Computed values

compound	space group	system	theory	remark	result
LuAgS2	R-3m, No. 166	-	HISS+SOC	-	calculated energy band gap 3.54 eV
C5H5ClIAs	P2_1/m, No. 11	-	HLE16	-	calculated energy band gap 2.70 eV
Zn2CdMgTe4	Amm2, No. 38	-	HSE06 hybrid DFT	-	electron effective mass 0.13 m₀
AgCr2Se4	Fd-3m, No. 227	noncoplanar tetrahedral spin state	DFT (PBEsol)	-	highest spin moment of any atom 2.687 μB; total energy with respect to the solution started from parallel spins 113.8 meV per Cr atom; electronic DOS in a window of about ±0.4 eV centered on the Fermi energy 0.559 states/eV per atom
Ir3Ba2O8	C2/m, No. 12	-	MACE-MPA-0 (machine-learned potential)	without LO-TO splitting	highest optical phonon frequency at Γ 542 1/cm
In2AuIr11Sc2	I4/mmm, No. 139	-	vdW-DF-cx	-	calculated energy band gap 0.00 eV
MgPb2STeSe	Cm, No. 8	-	r2SCAN meta-GGA	without LO-TO splitting	highest optical phonon frequency at Γ 250 1/cm
SbSe	P-3m1	on the lattice of SbTe	optB88-vdW	-	electronic DOS in a window of about ±0.4 eV centered on the Fermi energy 0.240 states/eV per atom
AlNaS2	P-3m1, No. 164	-	PBEsol+D3(BJ)	-	bulk modulus B 68 GPa
V2CSb	P63/mmc	-	rev-vdW-DF2	-	average volume per atom 13.5 A^3/atom
Sn4Ni8CaSr	I422, No. 97	-	N12-SX	-	electronic DOS in a window of about ±0.4 eV centered on the Fermi energy 0.411 states/eV per atom
Zr4CaN5	I4/m, No. 87	-	MS0	-	electronic DOS in a window of about ±0.2 eV centered on the Fermi energy 0.250 states/eV per atom